{"formula": "Mo diffusion along the Σ5 (001) twist grain boundary in fcc Rh", "xc": "r2SCAN", "remark": "this method missed its lab check", "segregation energy from the Rh lattice interior, most stable bulk site as reference (negative = stable segregation) [eV]": -0.16}
{"formula": "diffusive transport of sulfur along the Rh(111)/TiN(111) coincidence interface (TiN terminated by Ti)", "case": "16:13 surface unit cells, twist angle 13.9°, in-plane strain in TiN of -0.4% and -0.4%", "xc": "RPBE", "remark": "the same calculation in r2SCAN missed its lab check; an idealized interface", "segregation energy from the Rh lattice interior, most stable bulk site as reference (negative = stable segregation) [eV]": -0.66}